Li8GeO6 (P31m) by HSE06 → magnetic moment 0.00 μB per atom
LiZr2N3 (Immm, #71) by r2SCAN → magnetic moment 0.00 μB per atom